{"compound": "MgIn2GeN4", "space_group": "I-42m", "system": "Cu substituting for Mg, 1 in 5", "method": "r2SCAN+rVV10", "calculated widest gap near the Fermi level [eV]": 0.801, "calculated gap between filled and empty levels [eV]": 0.801}
{"compound": "tetragonal YRhPt2", "space_group": "P4/mmm", "system": "neutral point defect V_Y, 32-atom cell, from the pure elements", "method": "DFT-HSE06", "remark": "doubtful: it includes the strain energy of another functional's geometry", "defect formation energy [eV]": 5.83}